First-principles data

HSE06 hybrid DFT run on bixbyite indium oxide, F_O–Zn_In pair, charge +1, spin 1/2, on the In site with 6 O at a mean 2.19 Å, about C1 symmetry, nucleus: Zn with 5 O at 2.04 to 2.12 Å, part of the defect, 2.06 Å from the atom with the most spin finished: ⁶⁷Zn quadrupolar coupling constant CQ = 16.7 MHz, asymmetry parameter η = 0.28, integrated spin magnetization in the atom's Voronoi volume = 0.014 electrons, spin-up minus spin-down s occupation in the atom's PAW sphere = -0.014 electrons, Np↑ − Np↓ in the atom's PAW sphere = -0.009 electrons, d-projected spin magnetization within the atom's PAW sphere = 0.040 electrons
DD-PBE0 on HSE06 geometries run on wurtzite gallium nitride, Al_Ga–Cd_Ga pair, charge 0, spin 1/2, about Cs symmetry, nucleus: Cd with 4 N at 2.14 to 2.26 Å, part of the defect, 2.26 Å from the atom with the most spin (remark: the isotropic part lacks core polarization) finished: A_iso(¹¹¹Cd) = 365 MHz, anisotropic ¹¹¹Cd hyperfine coupling constant b (A∥ = a + 2b) = -44.5 MHz